MnFe8 (space group I4/mmm) by r2SCAN → nearest neighbours (Fe–Fe) 2.42 Å, nearest neighbours (Mn–Fe) 2.53 Å
rhombohedral C3S by r2SCAN → bulk over shear modulus 2.00, longitudinal sound speed 7.64 km/s, transverse sound speed 4.18 km/s, mean sound speed 4.67 km/s, Debye temperature 582 K, minimum lattice thermal conductivity 1.6 W/(m K)
LiBiHfS4 (space group Imma) by r2SCAN → elastic constant (C11) 98.7 GPa, elastic constant (C12) 23.3 GPa, elastic constant (C13) 31.2 GPa, elastic constant (C22) 66.8 GPa, elastic constant (C23) 39.6 GPa, elastic constant (C33) 79.6 GPa
RbKSeS (space group P3m1) by r2SCAN+rVV10 → field gradient Vzz (Rb) -0.149 ×10²¹ V/m², field gradient's asymmetry (Rb) 0.00, quadrupole coupling size (Rb) 0.481 MHz, highest NQR line (Rb) 0.241 MHz, field gradient Vzz (K) 0.78 ×10²¹ V/m², field gradient's asymmetry (K) 0.00
SrMg30MnO32 (space group P4/mmm, no. 123) by r2SCAN+U → electron density of states mass 0.24 m_e, effective density of conduction states at 300 K 2.9e+18 per cm³, distance to the next conduction band of its spin 1.10 eV, distance to the conduction bottom of the other spin 0.07 eV, hole mass 38 m_e, hole density of states mass 8.2 m_e
TiCoNi2 (space group Amm2, no. 38) by r2SCAN → volume 11.4 Å³/atom
V6CoRh (space group Pm-3) by r2SCAN → mean Bader charge (V) 0.60 e, mean Bader charge (Co) -1.54 e, mean Bader charge (Rh) -2.07 e
ZrSnSe2S2 (space group Pmn21, no. 31) by r2SCAN with spin–orbit coupling → r2SCAN gap with the coupling 0.15 eV
SrAg2In2 (space group Pnma) by r2SCAN → volume 25.2 Å³/atom
EuVSi2O7 (space group C2, no. 5) by r2SCAN+U → states at the Fermi level per eV per atom of its element (Eu 5d) 0.012, states at the Fermi level per eV per atom of its element (Eu 4f) 1.80, states at the Fermi level per eV per atom of its element (V 3d) 0.64, states at the Fermi level per eV per atom of its element (Si 3p) 0.006, states at the Fermi level per eV per atom of its element (O 2p) 0.042
BaSr3Pt (space group Cmc21, no. 36) by r2SCAN+rVV10 → states at the Fermi level 0.63 per eV per atom
Ca2YWO6 (space group P21/c, no. 14) by r2SCAN+U → electron mass (along b) 0.75 m_e, electron mass (along a) 1.0 m_e, electron mass (normal to the ab plane) 6.7 m_e
YSc2Se (space group Cmcm, no. 63) by r2SCAN → mean Bader basin volume (Y) 21.1 Å³, mean Bader basin volume (Sc) 21.4 Å³, mean Bader basin volume (Se) 28.8 Å³
Ba3Ga2Sn4 (space group C2/m, no. 12) by r2SCAN → permittivity at 633 nm (ε1) 11, permittivity at 633 nm (ε2) 21
LiAuSn (space group P63/mmc, no. 194) by r2SCAN → interband ε2 (3 eV) 11, interband ε2 (5 eV) 3.1
zirconium oxydifluoride (space group Pca21, no. 29) by r2SCAN → r2SCAN gap without the coupling 4.76 eV
Sc3PdGa3 (space group C2/m, no. 12) by r2SCAN → volume 19.0 Å³/atom
Rh2InGa (space group P4/mmm) by r2SCAN → unscreened plasma energy of free electrons 5.41 eV, least unscreened plasma energy over polarisations 5.06 eV, lowest plasmon 17.62 eV, sunlight absorbed by an opaque piece 45 %, daylight through a 10 nm film 30 %, width of hyperbolic range 0.00 eV
Pd8AgGe2 (space group Immm, no. 71) by r2SCAN → absorption of a small sphere in water (400 to 700 nm) 19 μm²/μm³, absorption of a small sphere in water (700 to 1350 nm) 4.3 μm²/μm³
Ni2Ir (space group Immm, no. 71) by r2SCAN → site moments (Ni) 0.86 μB, site moments (Ir) 0.82 μB
Na2H2P2O7·6H2O (space group C2/c, no. 15) by r2SCAN+rVV10 → bulk over shear modulus 2.10, longitudinal sound speed 5.05 km/s, transverse sound speed 2.73 km/s, mean sound speed 3.04 km/s, Debye temperature 437 K, minimum lattice thermal conductivity 1.4 W/(m K)
Pd6BiSb (space group Pmma) by r2SCAN → unscreened plasma energy of free electrons 3.80 eV, least unscreened plasma energy over polarisations 3.31 eV, lowest plasmon 19.30 eV, plasmonic quality −ε1/ε2 at 633 nm 0.29, sunlight absorbed by an opaque piece 37 %, daylight through a 10 nm film 26 %
MoPdPt14 (space group P4/mmm, no. 123) by r2SCAN → states at Fermi level with spin-orbit coupling 1.23 per eV per atom
KReH2Br8 (space group P-1, no. 2) by r2SCAN+rVV10 → site moments (Re) 1.38 μB